First-principles data

According to DD-RSH-CAM with spin-orbit coupling, La<sub>2</sub>ScAlO<sub>6</sub> in P2<sub>1</sub>/c, #14 has a computed E<sub>gap</sub> of 6.9 eV.
At the AMSET without the carriers' screening of phonons (r2SCAN's bands fitted to HSE06's, with spin-orbit coupling) level, Cu<sub>2</sub>HgSiTe<sub>4</sub> in Pmn2<sub>1</sub>, #31 (temperature: 600, bands: hse06, carriers: holes, doping: 19) shows an AMSET-calculated hole mobility μ<sub>h</sub> at 600 K of 47 cm² V⁻¹ s⁻¹, a hole drift mobility along the second-best axis at T = 600 K from AMSET of 51 cm² V⁻¹ s⁻¹, a ratio of POP to total scattering rate for holes in the pristine crystal at T = 600 K of 94 %, an inverse hole lifetime due to polar phonons in the impurity-free crystal at 600 K of 65.9 per ps, a μ<sub>p</sub> from AMSET at 600 K and 10¹⁹ holes/cm³ of 40 cm² V⁻¹ s⁻¹ and an AMSET electrical conductivity at 600 K for a hole concentration of 10¹⁹ cm⁻³ of 63 S/cm.
At the r²SCAN level, pyrochlore La2Ti2O7 in Fd-3m shows a crystal density of 5.69 g/cm3, an energy relative to competing phases of 62 meV atom⁻¹ and a cohesive energy of 6.95 eV atom⁻¹. In experiments on La2Ti2O7 (monoclinic layered perovskite, P21), the density is 5.78 g/cm³ (theoretical density from unit cell).
According to r²SCAN, the CaTiN<sub>2</sub>(101) surface in I-42d, #122 has a surface formation energy of 1.7 J m⁻².
According to r²SCAN, the ZnGa<sub>3</sub>Al<sub>2</sub>As<sub>6</sub>(10-11) surface in P31m, #157 has a surface formation energy of 0.9 J m⁻².
At the r²SCAN level, Y<sub>2</sub>PaRu<sub>2</sub> in C2/c, #15 shows an electrical resistivity due to phonon scattering at room temperature in the direction of highest conductivity, calculated with r²SCAN of 255.62 μΩ cm, a ratio of the largest to the smallest principal resistivity calculated with r2SCAN of 1.77, a ρ<sub>ph</sub>(77 K) from Ziman's formula with r2SCAN of 68.84 μΩ cm, a phonon-limited temperature coefficient of resistivity α (r2SCAN, 300 K) of 0.345 % per K, a Drude momentum relaxation time at room temperature calculated with r²SCAN of 3.6 fs and a plasma energy ħω_p (r2SCAN) of 2.03 eV.
According to r²SCAN, the ScW<sub>4</sub>C<sub>5</sub>(10-11) surface in P6<sub>3</sub>/mmc, #194 has a surface formation energy of 3.4 J m⁻².
According to HSE06, AgInGa2As2S2 in Pmm2 has a computed lowest direct bandgap of 0.93 eV, a bandgap calculated with spin–orbit coupling (SOC) of 0.91 eV, a crystal density of 5.02 g/cm3 and an energy relative to competing phases of 31 meV atom⁻¹.